According to LDA, the (11-20) surface of KTiSe2 (R3m) (3.7 Å film) has a total magnetic moment per atom of 0.25 μB/atom.

At the optB86b-vdW level, B20 CoSi (remark: doubtful: it includes the strain energy of another functional's geometry) shows a formation energy of -0.61 eV per atom. As measured, it has a formation enthalpy of -100.4 kJ/mol (298 K).

According to rVV10, Nb1 Sb1 Se4 (P2/m, no. 10) has a N(E) within ~0.2 eV of EF of 0.217 states/eV per atom.

According to PBE+D3(BJ), a neutral S-on-Mo antisite (site 3 of 3) in Mo3ReS8 (Pmm2) (24-atom cell, from the pure elements) has an energy of formation of 5.73 eV.